DFT results

Mg3ZnBi2Sb2N8 (P1) by r²SCAN → mixing enthalpy with respect to Pmn21 Mg2BiSbN4 and Pmn21 Zn2BiSbN4 1.259 meV per atom
Zr2PbC MAX phase, neutral vacant Pb site, 32-atom supercell, elemental reference states by BEEF-vdW (remark: doubtful: it includes the strain energy of another functional's geometry) → E_f 1.73 eV
BaSiP2O8 (C2/m), Mo at the Si position, 1 out of 4 by r²SCAN → a 7.999 angstrom, cell parameter along the b axis 5.051 angstrom, cell length c 7.715 angstrom, average distance from the dopant site to its 6 nearest neighbors 1.997 angstrom, change in average atomic volume 3.525 %
Cs2Mg2Zn6As5P (Fmm2) by HSE (remark: doubtful: it includes the strain energy of another functional's geometry) → enthalpy of formation -0.50 eV atom⁻¹